## Co3CuAl4 (Pmmm)
PET-OMat-S (machine-learned potential) results
cell volume per atom: 12.0 Å³ per atom

## K4Ag3AuZr2S8 (C2), -0.8% strain applied along the [001] axis
DFT (PBEsol) results
electron band mass: 0.36 m_0

## Hf2ZrTiN4 (C2/m), +3% (100) biaxial strain, out-of-plane dimension fixed
PET-MAD-S 1.6 (machine-learned potential) results
strain-induced change in total energy: 29.61 meV atom⁻¹
mean in-plane stress σ∥ (positive = tensile): 13.18 GPa

## C24H15F6O8BiS8 (P-1)
r²SCAN+D3(BJ) results
remark: doubtful
electron band mass: 2.48 m_0